| Crystal | Symmetry | Theory | Remark | Energy relative to the P312 order [meV/atom] |
|---|---|---|---|---|
| LaPtSbO6 | P-31c | LC-ωPBE | doubtful: it includes the strain energy of another functional's geometry | -0.303 |